Formula & Symmetry & System & Method & Remark & Result & experiment \\
\hline
SnZnCa2 & Amm2, No. 38 & - & DFT (LDA) & doubtful: it relaxed to a cell whose proportions differ from the given one's by over 8% & frequency of the lowest Γ-point optical mode (negative values denote imaginary frequencies) 89.44 cm^-1 & - \\
W2Co5Mo & Cmmm & - & MACE-MPA-0 (machine-learned potential) & - & ΔHf 0.07 eV atom⁻¹ & - \\
Cs3KSe6 & Cm & - & DFT-PBE & - & bulk modulus 10 GPa & - \\
Ge3Si3N8 & R3, No. 146 & C_N (next to 2 Ge and 1 Si), substitution level 1/16 & DFT-PBE & - & lattice constant a 9.465 Å; lattice parameter c 5.856 Å; average bond length at the dopant site (3 nearest neighbors) 1.881 Å; lattice volume change on a per-atom basis 1.094 % & - \\
Ti2La2SiO9 & C2/m, No. 12 & neutral Si_i, 28-site supercell, all Δμ = 0 relative to the elemental phases & DFT-PBEsol & - & energy of formation 2.82 eV & - \\
eta-Hf3N2 & R-3m, No. 166 & neutral V_Hf (3-fold site), 35-site supercell & DFT-PBE & - & average outward breathing displacement of the defect's nearest neighbours 0.081 Å; displacement d_max of the most displaced host atom 0.082 Å & - \\
HfInC2 & P2/m & - & DFT-PBEsol & - & density of states N(E) averaged over approximately EF ± 0.4 eV 0.434 states/eV per atom & - \\
InGa2Al3N6 & P3m1 & Si substituting for Ga (site 1 of 2), 16.7% Si & DFT-PBEsol & - & calculated width of the largest electronic gap close to EF 0.537 eV; calculated HOMO-LUMO gap 0.000 eV & - \\
AuCoAs2 & P-3m1 & (10-10) surface, 10.0 Å film & DFT-PBE & - & work function Φ 4.70 eV & - \\
orthorhombic MoGe2 & - & (001) surface, 8.5-Å-thick slab & PET-MAD-S 1.6 (machine-learned potential) & - & surface energy per unit area 2.51 J/m2 & - \\
Na2AgBi3S6 & P-1 & Sb substituting for Bi (site 2 of 2), 1 in 6 & HSE06@PBE & - & calculated width of the largest electronic gap close to EF 1.584 eV; calculated HOMO-LUMO gap 1.584 eV & - \\
WTiBi2O8 & C2, No. 5 & neutral V_Bi (site 1 of 2), 24-site supercell & DFT (LDA) & - & cell spin magnetic moment 1 μ_B; maximum site-projected spin moment 0.294 μ_B & - \\
δ-Ni2Al3 & - & - & DFT-PBEsol & - & lattice constant a 4.003 Å; lattice parameter c 4.861 Å & a = 4.03, c = 4.89 Å (D5_13) \\
B4 MgO & - & (11-20) surface, 16.5-Å-thick slab & DFT (LDA) & - & valence band maximum below the vacuum level 6.00 eV & MgO (Fm-3m): ionisation energy 6.7 eV (MIES) \\
CdCl2-type CoCl2 & R-3m, No. 166 & 2D slab, 5 ML & HSE03 & - & valence band maximum below the vacuum level 8.09 eV & - \\
Al9Pt2 & P21/c, No. 14 & (001) surface, 13.2-Å-thick slab & DFT-PBEsol & - & calculated bandgap energy 0.00 eV & - \\